DFT results

According to r2SCAN, CuAlBr4 (copper(I) tetrabromoaluminate) (I-4) has a GH of 7.42 GPa, a polycrystalline Young's modulus (Hill) of 18.06 GPa, an elastic stiffness c11 of 16.51 GPa, an elastic stiffness c12 of 2.98 GPa and an elastic stiffness c13 of 10.42 GPa.